Simulation summary

Compound & Symmetry & Theory & Electron effective mass m* [m_e] \\
\hline
CsRbNa4Cu2S4 & Cmmm & r²SCAN+D4 & 0.38 \\